Simulation summary

| Formula | System | Theory | Remark | Cation–anion polar displacement along the film normal in cation plane 2 [Å] | Cation–anion polar displacement along the film normal in cation plane 3 [Å] | Cation–anion polar displacement along the film normal in cation plane 4 [Å] | Cation–anion polar displacement along the film normal in cation plane 5 [Å] | Cation–anion polar displacement along the film normal in cation plane 6 [Å] | Cation–anion polar displacement along the film normal in cation plane 7 [Å] |
|---|---|---|---|---|---|---|---|---|---|
| CoSi2(001)/Pca2_1-Hf0.5Zr0.5O2(001)/CoSi2(001) junction in short circuit with Si termination of both electrodes | 8 cation planes thick, ordered alloy, fluorite-type CoSi2 strained to fit the film, abrupt single-domain model, polarization counted from cubic fluorite, with 1/2 F added for each outermost cation at its top interface, polarized away from the top interface, planes counted from the interface that the polarization points away from | r2SCAN+rVV10 | not checked against measurements; the electrode is strained by up to 5.1%; an electrode reconstructed | 0.28 | 0.29 | 0.29 | 0.29 | 0.30 | 0.28 |